Calculated properties

[r2SCAN+rVV10] rhombohedral Bi (011̄2) with a hexagonal TaSi₂ (101̄0) overlayer: work per unit area to separate the interface into two free surfaces = 1.64 J m-2, closest atomic contact across the interface = 2.75 angstrom, contact potential = -0.169 eV
[r2SCAN+rVV10] tetragonal Ca₄Sb₂O (001) with a cubic ZnS (100) overlayer: work per unit area to separate the interface into two free surfaces = 0.926 J m-2, closest atomic contact across the interface = 2.54 angstrom, interface dipole = 0.320 eV
[r2SCAN+rVV10] I4/mmm In(001) on Fm-3m ZrC(100): work per unit area to separate the interface into two free surfaces = 1.55 J m-2, closest atomic contact across the interface = 2.30 angstrom, contact potential = -0.0530 eV
[r2SCAN+rVV10] cubic AlP (111)A with a hexagonal Co (0001) overlayer (remark: this method failed a lab check: work of separation): work per unit area to separate the interface into two free surfaces = 2.37 J m-2
[r2SCAN+rVV10] monoclinic NdNbO₄ (110) with a tetragonal Hf₃Te₂ (001) overlayer (remark: this method failed a lab check: work of separation): work per unit area to separate the interface into two free surfaces = 0.404 J m-2
[r2SCAN+rVV10] tetragonal Hf₂Si (211) with a cubic TmAu (110) overlayer: work per unit area to separate the interface into two free surfaces = 2.80 J m-2, closest atomic contact across the interface = 2.59 angstrom, contact potential = -0.685 eV
[r2SCAN+rVV10] tetragonal HfH₂ (101) with a hexagonal CrSb (101̄0) overlayer: work per unit area to separate the interface into two free surfaces = 1.58 J m-2, closest atomic contact across the interface = 2.52 angstrom, contact potential = 1.12 eV
[r2SCAN+rVV10] C2/m NbAs2(001) on Pm-3m NbO(110): work per unit area to separate the interface into two free surfaces = 2.54 J m-2, closest atomic contact across the interface = 2.22 angstrom, contact potential = 2.70 eV
[r2SCAN+rVV10] P6/mmm NbAu2(10-10) on P42/mmc PtS(112) (remark: this method failed a lab check: work of separation): work per unit area to separate the interface into two free surfaces = 3.39 J m-2
[r2SCAN+rVV10] trigonal Te (101̄0) with a tetragonal FeF₂ (101) overlayer: work per unit area to separate the interface into two free surfaces = 0.466 J m-2, closest atomic contact across the interface = 2.87 angstrom, interface dipole = 0.231 eV
[r2SCAN+rVV10] orthorhombic SrSn (010) with a body-centered cubic Na (111) overlayer: work per unit area to separate the interface into two free surfaces = 0.516 J m-2, closest atomic contact across the interface = 3.19 angstrom, contact potential = 0.521 eV
[r2SCAN+rVV10] rhombohedral KYS₂ (0001) with a face-centered cubic Pb (111) overlayer, lattice match 2 (remark: this method failed a lab check: work of separation): work per unit area to separate the interface into two free surfaces = 0.180 J m-2
[r2SCAN+rVV10] cubic BaZrO₃ (100) with a loellingite FeAs₂ (101) overlayer: work per unit area to separate the interface into two free surfaces = 1.21 J m-2, closest atomic contact across the interface = 1.95 angstrom, interface dipole = 1.61 eV
[r2SCAN+rVV10] B3 BeTe (110) with a hexagonal Hf₅Ge₃ (101̄0) overlayer (remark: this method failed a lab check: work of separation): work per unit area to separate the interface into two free surfaces = 1.65 J m-2
[r2SCAN+rVV10] F-43m AlSb(100) on I-42m Cu2CdSiTe4(001): work per unit area to separate the interface into two free surfaces = 1.15 J m-2, closest atomic contact across the interface = 2.51 angstrom, interface dipole = 1.20 eV
[r2SCAN+rVV10] t-HfO₂ (001) with a rhombohedral CaCN₂ (011̄2) overlayer: work per unit area to separate the interface into two free surfaces = 1.12 J m-2, closest atomic contact across the interface = 2.24 angstrom, interface dipole = -1.58 eV
[r2SCAN+rVV10] tetragonal YSi₂ (103) with a hexagonal Ti (101̄0) overlayer: work per unit area to separate the interface into two free surfaces = 3.42 J m-2, closest atomic contact across the interface = 2.43 angstrom, contact potential = -0.301 eV
[r2SCAN+rVV10] cubic ZrN (100) with an α-Ta (100) overlayer: work per unit area to separate the interface into two free surfaces = 4.87 J m-2, closest atomic contact across the interface = 2.16 angstrom, contact potential = 1.95 eV
[r2SCAN+rVV10] P-31c Ti6O(0001) on Pa-3 PdAs2(111): work per unit area to separate the interface into two free surfaces = 3.66 J m-2, closest atomic contact across the interface = 2.43 angstrom, contact potential = 0.00657 eV
[r2SCAN+rVV10] cubic BaF₂ (111) with a B2 PrHg (100) overlayer, lattice match 3 (remark: this method failed a lab check: work of separation): work per unit area to separate the interface into two free surfaces = 0.764 J m-2
[r2SCAN+rVV10] P-3m1 ZrS2(0001) on I-42d AgAlS2(101), fit 2: work per unit area to separate the interface into two free surfaces = 0.277 J m-2, closest atomic contact across the interface = 2.62 angstrom, interface dipole = -0.415 eV
[r2SCAN+rVV10] fluorite-type PtIn₂ (111) with a hexagonal Nb₂GaC (0001) overlayer, lattice match 2: work per unit area to separate the interface into two free surfaces = 2.96 J m-2, closest atomic contact across the interface = 2.74 angstrom, contact potential = 0.646 eV
[r2SCAN+rVV10] Au (001) coating on MgTiO₃ (101̄4) (ilmenite type) (remark: this method failed a lab check: a work of adhesion's change between two substrates): reversible work per unit area to separate the interface into two free surfaces = 0.750 J m-2, work of adhesion W_ad (at most 2γ_metal) = 0.751 J m-2, equilibrium contact angle = 117 deg
[r2SCAN+rVV10] P4/mmm TiAlN2(001) [rock salt (100)] on P-3m1 Ag2F(10-10): work per unit area to separate the interface into two free surfaces = 2.64 J m-2, closest atomic contact across the interface = 1.73 angstrom, contact potential = -2.39 eV
[r2SCAN+rVV10] I4/mmm TaNi2(110) on R3m ZrCl2(0001) (remark: this method failed a lab check: work of separation): work per unit area to separate the interface into two free surfaces = 0.398 J m-2
[r2SCAN+rVV10] rhombohedral NaTmS₂ (101̄4) with a TaN (101̄1) [P6̄m2] overlayer (remark: this method failed a lab check: work of separation): work per unit area to separate the interface into two free surfaces = 2.34 J m-2
[r2SCAN+rVV10] orthorhombic NaAlF₄ (010) with a face-centered cubic Pt (100) overlayer (remark: this method failed a lab check: work of separation): work per unit area to separate the interface into two free surfaces = 0.398 J m-2
[r2SCAN+rVV10] trigonal SrMg₂Bi₂ (0001) with a cubic SrF₂ (111) overlayer: work per unit area to separate the interface into two free surfaces = 0.659 J m-2, closest atomic contact across the interface = 1.98 angstrom, interface dipole = -0.723 eV
[r2SCAN+rVV10] orthorhombic AgCu₂PS₄ (110) with a hexagonal Ba₄Ta₂O₉ (101̄2) overlayer: work per unit area to separate the interface into two free surfaces = 0.535 J m-2, closest atomic contact across the interface = 1.99 angstrom, interface dipole = -0.783 eV
[r2SCAN+rVV10] hexagonal Mo₂GaC (0001) with a hexagonal La (0001) overlayer: work per unit area to separate the interface into two free surfaces = 3.40 J m-2, closest atomic contact across the interface = 2.97 angstrom, contact potential = -1.29 eV
[r2SCAN+rVV10] monoclinic AlGa₃N₄ (010) [wurtzite (11-20)] with a columbite-type CaNb₂O₆ (100) overlayer: work per unit area to separate the interface into two free surfaces = 1.25 J m-2, closest atomic contact across the interface = 1.86 angstrom, interface dipole = -3.70 eV
[r2SCAN+rVV10] cubic InP (110) with an orthorhombic Ca₂SnO₄ (010) overlayer: work per unit area to separate the interface into two free surfaces = 1.52 J m-2, closest atomic contact across the interface = 2.18 angstrom, interface dipole = -2.32 eV